K₂PoCl₈ (C2/m, no. 12) by r²SCAN+rVV10 -> electron effective mass at 16° from the normal to the bc plane 2.8 m₀